C54 Al2Ru, uniaxial strain ε = +1% along [100] by GGA-PBEsol => E(ε) − E(0) 1.223 meV/atom, uniaxial stress (tension positive) 3.054 GPa
hexagonal TaN (tantalum nitride) (space group P63/mmc), -1.5% biaxial strain in (11-20), no Poisson relaxation by SevenNet-l3i5 (machine-learned potential) => E(ε) − E(0) 11.46 meV/atom, average of the two in-plane principal stresses (tension taken as positive) -11.47 GPa
Zr3NbC4 (space group R-3m), +1% biaxial strain in the (0001) plane by PET-OMat-S (machine-learned potential) => E(ε) − E(0) 3.666 meV/atom, average of the two in-plane principal stresses (tension taken as positive) 4.614 GPa
zinc-blende boron phosphide, uniaxial strain ε = -1.5% along [111] by GGA-PBEsol => E(ε) − E(0) 3.436 meV/atom, uniaxial stress (tension positive) -6.355 GPa
YScInAlO6 (space group R3), +3% uniaxial strain along [1-100] by GGA-PBE => E(ε) − E(0) 5.942 meV/atom, uniaxial stress (tension positive) 5.322 GPa
Ta5TiC6 (space group Cmmm), -1.5% uniaxial strain along [100] by PET-MAD-S 1.6 (machine-learned potential) => E(ε) − E(0) 4.800 meV/atom, uniaxial stress (tension positive) -9.626 GPa
cubic Ag3Ta (space group Pm-3m), uniaxial strain ε = +3% along [111] by PET-OMat-S (machine-learned potential) => E(ε) − E(0) 5.003 meV/atom, uniaxial stress (tension positive) 2.995 GPa
A15 Zr3Au (space group Pm-3n), -1% biaxial strain in the (110) plane by PET-OMat-S (machine-learned potential) => E(ε) − E(0) 2.535 meV/atom, average of the two in-plane principal stresses (tension taken as positive) -1.930 GPa
monoclinic ordered Ta0.5Nb0.5P2 (space group Cm), uniaxial strain ∥ [100]: +1.5%, transverse dimensions constant by PET-OMat-S (machine-learned potential) => E(ε) − E(0) 3.420 meV/atom, uniaxial stress (tension positive) 4.437 GPa
tetragonal ZrHfSr2O6 (space group I4/m), -1.5% equibiaxial strain in (001) by GGA-PBE => E(ε) − E(0) 6.076 meV/atom, average of the two in-plane principal stresses (tension taken as positive) -4.463 GPa
orthorhombic Al12NbTaTi2 (space group Pmmm), uniaxial strain ε = +2% along [100] by SevenNet-l3i5 (machine-learned potential) => E(ε) − E(0) 0.842 meV/atom, uniaxial stress (tension positive) 0.859 GPa
rhombohedral Ni2BaP2O8 (space group R-3), +1.5% biaxial strain in (10-10), no Poisson relaxation by SevenNet-0 (machine-learned potential) => E(ε) − E(0) 2.478 meV/atom, average of the two in-plane principal stresses (tension taken as positive) 2.053 GPa
trigonal GaAlCu2O4 (space group P-3m1), -1% equibiaxial strain in (0001) by MACE-MPA-0 (machine-learned potential) => E(ε) − E(0) 1.818 meV/atom, average of the two in-plane principal stresses (tension taken as positive) -2.813 GPa
AgAlTe2 (space group P-3m1), +1.5% biaxial strain in the (0001) plane by PET-OMat-S (machine-learned potential) => E(ε) − E(0) 2.466 meV/atom, average of the two in-plane principal stresses (tension taken as positive) 1.034 GPa
hexagonal NbNaS2 (space group P63/mmc), -1.5% equibiaxial strain in (11-20) by GGA-PBEsol => E(ε) − E(0) 4.410 meV/atom, average of the two in-plane principal stresses (tension taken as positive) -2.696 GPa
trigonal ordered CdS0.5Se0.5 (space group P3m1), uniaxial strain ∥ [0001]: +1.5%, transverse dimensions constant by GGA-PBEsol => E(ε) − E(0) 1.433 meV/atom, uniaxial stress (tension positive) 1.346 GPa
rhombohedral Ti2CN (space group R-3m), +2.25% equibiaxial strain in (0001) by PET-OMat-S (machine-learned potential) => E(ε) − E(0) 16.27 meV/atom, average of the two in-plane principal stresses (tension taken as positive) 11.58 GPa
orthorhombic ordered W0.25Mo0.75Te2 (space group Pmm2), uniaxial strain ε = -2% along [001] by rev-vdW-DF2 => E(ε) − E(0) 3.994 meV/atom, uniaxial stress (tension positive) -2.504 GPa
orthorhombic BaNiF4 (barium nickel fluoride) (space group Cmc21), uniaxial strain ∥ [100]: +1.5%, transverse dimensions constant by PET-OMat-S (machine-learned potential) => E(ε) − E(0) 1.418 meV/atom, uniaxial stress (tension positive) 1.917 GPa
trigonal ZrHf2SSe5 (space group P3m1), +0.5% equibiaxial strain in (0001) by PBE+D3(BJ) => E(ε) − E(0) 0.495 meV/atom, average of the two in-plane principal stresses (tension taken as positive) 0.709 GPa
BiSb5Te9 (space group Cm), -1.2% biaxial strain in the (001) plane by PBE+D3(BJ) => E(ε) − E(0) 2.033 meV/atom, average of the two in-plane principal stresses (tension taken as positive) -0.862 GPa
monoclinic FeNi (space group C2/m), +1.5% equibiaxial strain in (100) by PET-OMat-S (machine-learned potential) => E(ε) − E(0) 5.023 meV/atom, average of the two in-plane principal stresses (tension taken as positive) 4.659 GPa
Cd7HgS8 (space group Cm), -2% biaxial strain in the (010) plane by GGA-PBEsol => E(ε) − E(0) 5.079 meV/atom, average of the two in-plane principal stresses (tension taken as positive) -1.461 GPa
trigonal Ga2Cu9Au (space group P3m1), -1.6% equibiaxial strain in (0001) by PET-OMAD-S (machine-learned potential) => E(ε) − E(0) 4.888 meV/atom, average of the two in-plane principal stresses (tension taken as positive) -3.945 GPa
rhombohedral GaInO3 (space group R32), +3% biaxial strain in (10-10), no Poisson relaxation by GGA-PBEsol (remark: doubtful) => E(ε) − E(0) 23.02 meV/atom
rhombohedral Al2CS (space group R3m), -3.6% biaxial strain in (0001), no Poisson relaxation by GGA-PBEsol => E(ε) − E(0) 39.06 meV/atom, average of the two in-plane principal stresses (tension taken as positive) -12.17 GPa
trigonal Bi6TeSe5 (space group P3m1), -1.5% equibiaxial strain in (0001) by PBE+D3(BJ) => E(ε) − E(0) 3.277 meV/atom, average of the two in-plane principal stresses (tension taken as positive) -1.166 GPa
tetragonal ordered Zr0.75Ti0.25O2 (space group I-42m), -1% equibiaxial strain in (001) by rigid-ion Morse (force field) => E(ε) − E(0) 4.461 meV/atom, average of the two in-plane principal stresses (tension taken as positive) -6.495 GPa
monoclinic InScY6N8 (space group C2/m), uniaxial strain ε = -2.4% along [001] by PET-MAD-S 1.6 (machine-learned potential) => E(ε) − E(0) 6.811 meV/atom, uniaxial stress (tension positive) -6.587 GPa
monoclinic ordered Zr0.25Ti0.75O2 (space group Pm), uniaxial strain ∥ [100]: +2%, transverse dimensions constant by rigid-ion Morse (force field) => E(ε) − E(0) 3.543 meV/atom, uniaxial stress (tension positive) 3.329 GPa
monoclinic TaScCl8 (space group P2), +1% equibiaxial strain in (001) by r2SCAN+rVV10 (remark: doubtful: it includes the strain energy of another functional's geometry) => E(ε) − E(0) 1.337 meV/atom
trigonal ordered Sn0.125Si0.875C (space group P3m1), +3% [0001]/[1-100] shear strain by GGA-PBE => E(ε) − E(0) 4.252 meV/atom, stress in shear 4.057 GPa